DFT results

Lu2AsSb (R-3m) (using the Y2AsSb cell parameters) was studied in HSE, where its density of states within about 0.2 eV of the Fermi energy equals 0.083 states/eV per atom.

Within SCAN+rVV10, face-centered cubic argon ((111) biaxial strain, ε = +0.8%) is found to have an energy relative to the unstrained structure of -0.417 meV/atom and a mean in-plane stress σ∥ (positive = tensile) of 0.097 GPa.

Rb2CaMgSb2 (P-4m2) (uniaxial strain ε = +1% along [001]) was studied in evGW0@r2SCAN, where its calculated smallest direct gap equals 2.239 eV.

Within PET-OMAD-S (machine-learned potential), Ir3Sn4 (C2/m) (-3.6% strain along [100], no Poisson relaxation) is found to have an energy relative to the unstrained structure of 18.08 meV/atom and a uniaxial stress (+ tensile, − compressive) of -8.414 GPa.

Within HSE, MgScTa (I4mm) is found to have an enthalpy of formation of 0.1 eV/atom.

BaRu3Cu2 (P6/mmm) was studied in MACE-MPA-0 (machine-learned potential), where its volume per atom equals 18 Å^3/atom.

K5AgO2Se (P4/mmm) was studied in mBJ (remark: doubtful), where its hole eff. mass (directional harmonic avg.) equals 3.266 m0.

Within r²SCAN, BaCa3S4 (Cmmm) (P2/m atomic arrangement) is found to have a relative energy vs. Cmmm ordering of -0.005 meV/atom.

Within r2SCAN+rVV10, PSiF7 (P-1) (remark: doubtful) is found to have an effective mass of electrons of 2.52 m0.

AgAu2InSn2 (P-4m2) was studied in TM, where its density of states within about 0.2 eV of the Fermi energy equals 0.322 states/eV per atom.

NbF5 (P4/n) (at 1.5 GPa) was studied in r2SCAN+D3(BJ) (remark: doubtful), where its hole eff. mass (directional harmonic avg.) equals 6.731 m0.

Within PET-OMAD-S (machine-learned potential), PtF4 (I41md) (+0.75% uniaxial strain along [110]) is found to have an energy relative to the unstrained structure of 0.077 meV/atom and a uniaxial stress (+ tensile, − compressive) of 0.199 GPa.

Within HSE, Hg2GeTe4 (I-42m) is found to have a volume per atom of 35 Å^3/atom.

MoSe3 (Cmcm) was studied in HISS, where its calculated band gap Eg equals 0.0 eV.

Within r²SCAN, Al3N2As (I-4m2) ((001) biaxial strain, ε = -0.75%) is found to have a lowest zone-center optical phonon frequency (negative if imaginary) of 146.4 cm-1.

YRu2BP (Cmcm) was studied in GGA-PBEsol, where its enthalpy of formation equals -0.8 eV/atom.

Within GGA-PBEsol, SrCoGaO6 (P312) (remark: doubtful: two programs disagree under PBEsol) is found to have a density of states within about 0.4 eV of the Fermi energy of 0.587 states/eV per atom and a spin polarization near EF of -86.68 %.

Within TASK, Cr5B3 (I4/mcm) (sheared by +1.12% between the [001] and [100] axes) is found to have a density of states within about 0.4 eV of the Fermi energy of 0.734 states/eV per atom.

AgSbTe (Pnma) was studied in LAK, where its calculated band gap Eg equals 0.0 eV.

Within GGA-PBEsol, Sc3As4 (I-43d) is found to have a density of states within about 0.4 eV of the Fermi energy of 0.629 states/eV per atom.

MoSi2-type Ti2Pd (uniaxial strain ε = +1.5% along [001]) was studied in LAK, where its density of states within about 0.2 eV of the Fermi energy equals 0.607 states/eV per atom and its Fermi velocity averaged over the Fermi surface equals 4.430 10⁵ m/s.

Within r²SCAN, Pt7Al (Fm-3m) is found to have an enthalpy of formation of -0.3 eV/atom.

Within r²SCAN, In5GaN3Sb3 (P3m1) is found to have a volume per atom of 22 Å^3/atom.

SnSb4Se7 (P-3m1) was studied in rev-vdW-DF2, where its bulk modulus equals 40 GPa.

Within PET-OMat-S (machine-learned potential), Co4Pd3Mn2 (C2/m) (remark: without LO-TO splitting) is found to have a highest phonon wavenumber at q = 0 (without LO–TO splitting) of 243 cm-1.

TaRuFeIn (F-43m) was studied in N12, where its lowest zone-center optical phonon frequency (negative if imaginary) equals 155.8 cm-1.

Al7N2P2As3 (Cm) was studied in GFN1-xTB (tight binding), where its volume per atom equals 18 Å^3/atom.

Within DSH, Sc6WO12 (R-3) is found to have a calculated band gap Eg of 5.5 eV.

Within LDA, BiTeF (P6_3mc) is found to have a stiffness matrix element C13 of 24.34 GPa, a stiffness matrix element C33 of 44.64 GPa, a stiffness matrix element C44 of 1.94 GPa and a Poisson's ratio (Hill) of 0.391.

Zr2Ni4GaSb (P-3m1) was studied in MACE-MPA-0 (machine-learned potential), where its modulus of rigidity (Hill average) equals 72.10 GPa, its Hill-averaged Young's modulus equals 187.4 GPa, its stiffness matrix element C11 equals 257.2 GPa, its stiffness matrix element C12 equals 126.1 GPa, its stiffness matrix element C13 equals 95.83 GPa and its stiffness matrix element C33 equals 254.9 GPa.

AgCuIn2Se2Te2 (C2) was studied in r²SCAN, where its lattice parameter a equals 8.655 Å, its unit-cell edge length b equals 12.27 Å, its lattice parameter c equals 6.155 Å, its theoretical density equals 5.807 g/cm^3, its nearest-neighbor distance averaged over all atoms equals 2.558 Å and its conventional-cell β equals 134.6 deg.

Re2MoSe2Te4 (P3m1) was studied in rVV10, where its theoretical density equals 8.164 g/cm^3, its nearest-neighbor distance averaged over all atoms equals 2.688 Å, its lattice parameter a equals 3.578 Å, its lattice parameter c equals 20.86 Å and its average distance from the Re site to its 6 nearest neighbors equals 2.652 Å.